First-principles data

Crystal; Space group; System; Functional; Result
Hf2ZrC3; P21/m; -; r²SCAN; cell volume per atom 12.7 Å3/atom
Ga4P3As; Amm2; at 6 GPa; GGA-PBE; "lowest zone-center optical phonon frequency (negative if imaginary) 60.72 1/cm; orientationally averaged electronic relative permittivity εr,∞ 10.68; long-wavelength index of refraction (isotropic average) 3.268"